HSE06 gives CsLiCuAgBr4 (space group C2) a mean separation ⟨d⟩ between copper and its 3 closest neighbors of 2.463 Å and a mean separation ⟨d⟩ between silver and its 3 closest neighbors of 2.625 Å. r2SCAN predicts that Tl2GeClBr3 (space group Immm) has a lowest ω_opt(Γ) (< 0 if imaginary) of -112.0 cm^-1. PBEsol gives BaLuO6Br (space group P312) (at 6 GPa) (remark: doubtful) a mean high-frequency relative permittivity of 4.195 and a directionally averaged long-wavelength refractive index of 2.048. optB86b-vdW gives Cs4H4TeS3 (space group Cm) (remark: doubtful: it includes the strain energy of another functional's geometry) a formation energy per atom of -0.71 eV/atom. HSE06 predicts that Sc3Ru2Tl (space group P4/mmm) has an average volume per atom of 18.4 Å3/atom. HSE06 gives Cd3SnS2Te2 (space group P3m1) (at 6 GPa) a calculated direct band gap of 1.048 eV. PBEsol predicts that K2RbSc3Te6 (space group Cm) (remark: without LO-TO splitting) has a maximum zone-center phonon frequency (no LO-TO splitting) of 241 cm^-1. AFQMC predicts that hexagonal Mg3BN3 has a cohesive energy per atom of 4.590 eV/atom. HSE06 predicts that Ti2MnFeRu4 (space group I4/mmm) has an average volume per atom of 13.8 Å3/atom. PET-MAD-S 1.6 (machine-learned potential) predicts that Lu2CS (space group P63/mmc) has an average volume per atom of 17.4 Å3/atom. HSE06 gives CsSbSe2 (space group R3m) a calculated density of 5.253 g/cm3, an average nearest-neighbor distance of 3.070 Å, an a-axis lattice constant of 4.237 Å, a lattice parameter c of 25.17 Å and a mean distance between the antimony site and the 6 closest atoms of 2.904 Å. In the lab, CsSbSe2 (P21/c) shows a density of 4.92 g/cm³ (direct density measurement). HISS predicts that Ba2TeSe2S (space group P1) (remark: doubtful: the k-mesh, or the interpolation on it, may be too coarse) has a calculated electronic band gap of 0.60 eV. PBEsol predicts that NaBeAs (space group P63/mmc) has a formation energy per atom of -0.37 eV/atom. r2SCAN gives ordered Ta1.5Nb1.5C2 (space group Amm2) a calculated density of 11.97 g/cm3, an average nearest-neighbor distance of 2.317 Å, an a-axis lattice constant of 3.156 Å, a cell parameter along the b axis of 8.735 Å, a lattice parameter c of 8.750 Å and a mean separation ⟨d⟩ between niobium and its 4 closest neighbors of 2.372 Å. PBEsol gives CaTi2Pt2 (space group I4/mmm) an average volume per atom of 19.7 Å3/atom. r2SCAN predicts that La4SnSeS2 (space group I-4m2) has a mean density of states in a window of roughly ±0.4 eV centred on EF of 0.448 states/eV per atom, a Γ-point frequency of the computational cell's topmost phonon branch of 240.1 cm^-1 and an alloy formation enthalpy from the I4/mmm parent compounds La4SnSe3 and La4SnS3 of 1.363 meV per atom.